Calculated properties

## TaCsTe3 (10-10) in #194
r2SCAN+rVV10 results
WF: 3.9 eV

## Sn2Ir (111) in #225
r2SCAN meta-GGA results
WF: 4.5 eV

## MnB (101) in #63
r2SCAN meta-GGA results
WF: 4.9 eV

## IrMo3 (100) in #223
r2SCAN meta-GGA results
WF: 4.5 eV

## SnMn (001) in #129
r2SCAN meta-GGA results
WF: 4.8 eV

## Fe5Co4Ge in C2/m, (310) surface
r2SCAN meta-GGA results
WF: 4.4 eV

## fct PtCo (100)
r2SCAN meta-GGA results
WF: 4.7 eV

## Zn2Co3Ge2 (01-18) in #166
r2SCAN meta-GGA results
WF: 4.5 eV

## Rh2Ti2La (105) in #139
r2SCAN meta-GGA results
WF: 3.2 eV

## Ni2Ge (11-20) in #194, NSP calculation
r2SCAN meta-GGA results
WF: 4.9 eV

## Cu2Nb (11-20) in #191
r2SCAN meta-GGA results
WF: 4.8 eV

## Au5Cu2 (107) in #139
r2SCAN meta-GGA results
WF: 5.1 eV

## Sm2Pt3Ge5 in Ibam, (010) surface
r2SCAN meta-GGA results
WF: 4.3 eV

## D03 GaFe3 (331) in #225
r2SCAN meta-GGA results
WF: 4.3 eV

## alpha-Ta2C (01-13)
r2SCAN meta-GGA results
WF: 4.1 eV

## WTa3Ti2 (010) in #2
r2SCAN meta-GGA results
WF: 3.7 eV